Computed values

Calculations on the (001) surface of scheelite-type CaMoO4 (space group I41/a) with r2SCAN+rVV10 yield a surface energy of 0.72 J/m2.

Calculations on L21 InTiCu2 with DFT (r2SCAN) yield a resistivity at 300 K of a square wire 8 nm wide in r2SCAN, with any correction for spin-orbit coupling of 29.2 μΩ cm, a Drude lifetime of the electrons at 300 K in r2SCAN, with any correction for spin-orbit coupling of 13.3 fs, a phonon-limited resistivity at 77 K by Ziman's formula of 3.15 μΩ cm, a plasma energy in r2SCAN, with any correction for spin-orbit coupling of 4.48 eV, a rise of the phonon-limited resistivity with temperature at 300 K in r2SCAN, with any correction for spin-orbit coupling of 0.358 % per K and a ratio of the highest to the lowest resistivity by direction in r2SCAN, with any correction for spin-orbit coupling of 1.00.

With hybrid DFT (HSE06), we obtain for chalcopyrite CuGaSe2 (space group I-42d) a calculated band gap of 1.35 eV. Experimentally, it has a band gap of 1.73 eV (chalcopyrite, low temperature).

Calculations on Ga4SrO7 (space group C2/c) with r2SCAN0 yield a static permittivity of 8.7.